Q: What does DFT-PBEsol give for a single Mo adatom on Mo(110) with Pb in a quarter of its top layer (remark: not checked against measurements; the adatom is metastable, as it's lower once it enters or rearranges the surface; the added element's arrangement is assumed)?
A: The lowest-barrier direction's hop activation energy is 1.539 eV and the exchange diffusion barrier with a surface atom is 1.680 eV.

Q: What does DFT-r2SCAN give for an O atom (bonded to 1 In and 2 Ga at 1.82 to 2.20 Å) in low-density amorphous structure of InGaZnO4 at 5.53 grams per cubic centimetre (quenched structure 1, no defects) (remark: such values missed their lab check; a learned potential made the glass)?
A: The nuclear quadrupole coupling constant C_Q of ¹⁷O is 6.33 MHz and the electric-field-gradient (EFG) asymmetry η is 0.73.

Task: estimate the transition-state theory on HSE06-D3(BJ)//r2SCAN+rVV10 result for the etch step (*O)2SiF2 + HF(g) + MeOH(g) → (*O)SiF3 + *OH + CH3OH(g) (HF breaking the Si-O back bond, with MeOH as the proton's relay; once the site has reacted with 1 HF) on amorphous SiO2 with 4.1 OH per nm² (at the Si that starts bonded to F at 1.57, F at 1.58, O at 1.60 and O at 1.61 Å, whose 1.61 Å bond breaks, 1.45 nm² cell) (remark: r2SCAN+rVV10 missed its lab check on barriers; a higher saddle may lie on the way; one patch of a glass that a learned potential made; one site of one small amorphous model; the products lie above the transition state; the surface is metastable, as it has a lower form).
Answer: base-10 logarithm of the first-order rate constant in s⁻¹ for reaction of the adsorbed reactant at 25 °C 1.3, base-10 logarithm of the first-order rate constant in s⁻¹ for reaction of the adsorbed reactant at 250 °C 5.7 and base-10 logarithm of the first-order rate constant in s⁻¹ for reaction of the adsorbed reactant at 600 °C 8.0

Task: estimate the DFT-HSE06 result for missing oxygen atom in amorphous In-Zn oxide with an In-to-Zn atomic ratio of 1:5 (EF at CBM, ½O2 as reference state, 150-atom structure no. 2) (remark: a learned potential made the glass; not checked against measurements).
Answer: defect formation energy at the lowest-energy site, q = +2 1.40 eV and defect formation energy at the lowest-energy site, q = 0 2.60 eV

Q: What does DFT-r2SCAN give for an O atom (bonded to 1 In and 3 Zn; 3.20 Å from the defect) at an O vacancy holding one H (charge -1; as H on metal; the missing O was bonded to 1 In and 2 Zn; nearest metals Zn at 1.8 Å, Zn at 2.0 Å, In at 2.2 Å, In at 3.2 Å and Zn at 3.3 Å) in a-In-Zn-O (cation ratio In:Zn = 1:2) (remark: such values missed their lab check; a learned potential made the glass; it may ionize in a larger cell; metals trap two of the electrons, and in HSE06 such forms are almost never as stable as charge +1)?
A: The nuclear quadrupole coupling constant C_Q of ¹⁷O is -1.46 MHz and the electric-field-gradient (EFG) asymmetry η is 0.58.

Q: What does LAK give for YAu (No. 63) (crystal structure from r2SCAN, cell edges a, c, b in order of increasing length)?
A: The vF (Fermi-surface average) is 4.61 ×10⁵ m/s.

Q: What does DFT-PBEsol give for the band of the rock of CH3 bonded to Si (mixed with the antisymmetric Si-C stretch of CH3 bonded to Si; the 3rd highest in wavenumber of 3 such; 3 modes per cell) at the reacting site after the step Si-H* + SiMe3(NMe2) → Si-SiMe3* + HNMe2 on Si(111), with one H on each top Si atom (1.2 nm² cell) (remark: the product may have lower forms)?
A: The ω_harm (intensity-weighted mean) is 668 cm-1.

Q: What does LAK on r2SCAN geometries give for an In atom (neighbours O at 2.02, 2.07, 2.17, 2.22, 2.35 and 2.49 Å; nearest metal In at 3.09 Å; 2.64 Å from the defect) at interstitial H (charge +1; as a hydroxyl; nearest metals Ga at 2.4 Å, In at 2.6 Å, In at 2.9 Å, In at 2.9 Å and In at 3.1 Å) in amorphous In-Ga-Zn-O (In:Ga:Zn = 3:2:1) (remark: such values missed their lab check, which had only other elements; a learned potential made the glass; includes a lasting rearrangement of the glass; the sign means little, as η is near 1)?
A: The ¹¹⁵In C_Q is 363 MHz and the electric-field-gradient (EFG) asymmetry η is 0.97.